Ni2Cu2Zn7 [Imm2] by r²SCAN -> unscreened free-electron (Drude) plasma energy 6.31 eV, minimum unscreened plasma energy over polarizations 5.34 eV, first (lowest) plasmon energy 13.27 eV, −ε′/ε″ (633 nm) 0.68, solar absorptance at zero transmittance 30 %, light transmittance τ_v of a 10 nm layer 26 %
C14H8Mn2MoN12 [P-1] by r²SCAN+rVV10 -> calculated smallest direct band-gap energy E_g,dir 2.09 eV
Ba2BiSb [Amm2] by r²SCAN+rVV10 -> electric field gradient V_zz at Bi 101 ×10²¹ V/m², η_Q(Bi) 0.00, Bi quadrupolar coupling constant C_Q (absolute value) 1030 MHz, highest nuclear quadrupole resonance frequency of bismuth 172 MHz, electric field gradient V_zz at Sb 47.1 ×10²¹ V/m², η_Q(Sb) 0.02
BaOsF6 [R-3] by r²SCAN -> conduction-band effective mass 38.00 m0
CeTe2Tl [R-3m] by r²SCAN+rVV10 shifted to the HSE06 gap -> refractive index at 589 nm (E ⊥ c) 3.33, n_c(589 nm) 3.28
Bi3LaZr [Pbcm] by r²SCAN+rVV10 -> Zr quadrupolar coupling constant C_Q (absolute value) 32.8 MHz, highest nuclear quadrupole resonance frequency of zirconium 9.83 MHz
monoclinic cerium niobate by r²SCAN+U -> mean Bader charge on cerium atoms 2.24 e, mean Bader charge on niobium atoms 2.78 e, mean Bader charge on oxygen atoms -1.25 e
Fr2PbPoSe [P21/m] by r²SCAN+rVV10 -> d_NN(Pb–Se) 2.68 angstrom, d_NN(Pb–Po) 3.19 angstrom, d_NN(Fr–Se) 3.58 angstrom
Al2Hf6Ir [P-62m] by r²SCAN -> density of states at the Fermi level 0.88 per eV per atom
RbDyZnTe3 [Cmcm] by r²SCAN+rVV10 -> mean Bader charge on rubidium atoms 0.80 e, mean Bader charge on dysprosium atoms 1.79 e, mean Bader charge on zinc atoms 0.52 e, mean Bader charge on tellurium atoms -1.04 e
Fe7Co2 [P-3m1] by r²SCAN -> ε_1 at 633 nm -1.7, imaginary part of the dielectric function at 633 nm 22
MoRuTi3 [Cmcm] by r²SCAN -> density of states at the Fermi level 0.82 per eV per atom
Br2GdH [P63/mmc] by HSE06 -> calculated smallest direct band-gap energy E_g,dir 4.60 eV
Ca2Ge4Ir3Rh [P-4m2] by r²SCAN -> reflectivity for light of wavelength 450 nm 49 %, reflectivity for light of wavelength 550 nm 55 %, reflectivity for light of wavelength 633 nm 61 %, reflectivity for light of wavelength 650 nm 62 %
C22H20Mn2N4O12P2 [P-1] by r²SCAN+rVV10 -> mean atoms-in-molecules (AIM) basin volume for N 13.7 Å³, mean atoms-in-molecules (AIM) basin volume for H 5.1 Å³, mean atoms-in-molecules (AIM) basin volume for Mn 10.3 Å³, mean atoms-in-molecules (AIM) basin volume for C 9.9 Å³, mean atoms-in-molecules (AIM) basin volume for P 2.9 Å³, mean atoms-in-molecules (AIM) basin volume for O 17.2 Å³
Mn7Al12 [P-1] by r²SCAN -> 3d-projected local density of states at the Fermi level per eV per manganese atom 0.77, 3p-projected local density of states at the Fermi level per eV per aluminum atom 0.20
CaMnRhSi2 [I-4m2] by r²SCAN -> reflectivity for light of wavelength 450 nm 44 %, reflectivity for light of wavelength 550 nm 50 %, reflectivity for light of wavelength 633 nm 51 %, reflectivity for light of wavelength 650 nm 52 %
Ca2IrSi3 [Fmmm] by r²SCAN -> imaginary dielectric function ε_2 (interband only) at 3 eV 11, imaginary dielectric function ε_2 (interband only) at 5 eV 5.4
Se5TeY6 [C2/m] by r²SCAN+rVV10 -> cell volume per atom 25 Å³/atom
La3Al2MoO9 [P-3m1] by HSE06 -> calculated energy band gap 1.7 eV
Al2MoTi3 [P-3m1] by r²SCAN (remark: metallic, and in good metals electrons carry most of the heat) -> electronic part of the thermal conductivity at room temperature derived from the electrical resistivity via the W–F law 12 W/(m·K), Pugh's ratio B/G 1.93, longitudinal wave speed c_L 6.96 km/s, v_t 3.85 km/s, average sound speed v_avg 4.29 km/s, θ_Debye 508 K, amorphous limit of the lattice thermal conductivity 1.3 W/(m·K)
BFe6Ta2 [I4/mmm] by r²SCAN -> calculated energy band gap 0.0 eV
Ga4LaRh [Pmma] by r²SCAN -> imaginary dielectric function ε_2 (interband only) at 3 eV 15, imaginary dielectric function ε_2 (interband only) at 5 eV 9.0
AuCa2NRu [P4/mmm] by r²SCAN -> modulus of rigidity (G) 44.1 GPa, elastic modulus 113 GPa, Poisson ratio (ν) 0.29, mass per unit volume 6.89 g/cm^3, bulk modulus under hydrostatic loading 76.4 GPa, universal anisotropy factor A_U 2.8